DFT results

- C11H14AuCl4NOS [P-1, triclinic]: r2SCAN+rVV10 C 2p orbital occupancy per atom 2.8, VBM-referenced center of mass of the occupied C 2p partial DOS -4.43 eV, O 2p orbital occupancy per atom 4.4, VBM-referenced center of mass of the occupied O 2p partial DOS -3.15 eV, S 3p orbital occupancy per atom 3.6, VBM-referenced center of mass of the occupied S 3p partial DOS -3.71 eV
- Ba5In4Te4Se7 [Imm2]: r2SCAN+rVV10 Ba 5p orbital occupancy per atom 6.0, VBM-referenced center of mass of the occupied Ba 5p partial DOS -12.62 eV, In 5s orbital occupancy per atom 1.1, VBM-referenced center of mass of the occupied In 5s partial DOS -5.80 eV, In 5p orbital occupancy per atom 1.7, Te 5s orbital occupancy per atom 1.7